Computed values

Mn substituting for In in TlSe-type InGaTe2 (I4/mcm) (1 in 8) was studied in GGA-PBEsol (remark: doubtful: the moment doesn't fit the electron count, so bands are partly filled on this k-mesh), where its cell spin magnetic moment equals 4.625 μ_B and its highest spin moment of any atom equals 4.542 μ_B.

An aluminum-for-gallium substitution (site 3 of 3) in ScCu$_{4}$Ga$_{3}$O$_{8}$ (No. 10) (1 in every 6 substituted) was studied in r²SCAN, where its lattice parameter a equals 5.219 Å, its cell parameter along the b axis equals 3.016 Å, its cell parameter along the c axis equals 11.41 Å, its mean dopant-site bond length (CN = 6) equals 1.948 Å and its ΔV$_{atom}$/V$_{atom}$ equals -1.103 %.

A free-standing 2D crystal of CoSeBr (No. 59) (1-layer) was studied in r²SCAN (remark: doubtful), where its spin polarization near the Fermi level equals 34.25 %.

A sheet of ThSe2Cl2 (C2/m) (1 layer) was studied in r2SCAN+D3(BJ), where its effective mass of electrons equals 1.59 mₑ.